| Crystal | Space group | System | Functional | Remark | Calculated band-gap energy [eV] | experiment |
|---|---|---|---|---|---|---|
| trigonal GePb<sub>8</sub>C<sub>3</sub> | No. 156 | +1% isotropic strain within the (0001) plane | HSEsol | - | 0.00 | - |
| rhombohedral KCN (potassium cyanide) | No. 160 | at 5 GPa | TPSS | - | 4.99 | - |
| tetragonal La<sub>2</sub>Pd<sub>2</sub>Tl | No. 127 | - | OFR2 | - | 0.00 | - |
| orthorhombic FeTe<sub>5</sub> | No. 65 | - | PBEsol | - | 0.00 | - |
| Ag2ZnSiSe2Te2 | C2 | +1% uniaxial strain along [100] | HSE06 | - | 1.21 | - |
| cubic ordered Zr<sub>0.75</sub>Ti<sub>0.25</sub>O<sub>2</sub> | No. 215 | +1.2% isotropic strain within the (001) plane | HSE06 | - | 5.13 | - |
| orthorhombic ordered GaSb<sub>0.5</sub>As<sub>0.5</sub> | No. 65 | - | r²SCAN | doubtful: a label or description may not fit the structure that was computed | 0.36 | GaSb0.5As0.5 (alloy, F-43m): band gap 0.81 eV |
| CaCrRh2 | P4/mmm | at 3 GPa | HSE06 | - | 0.00 | - |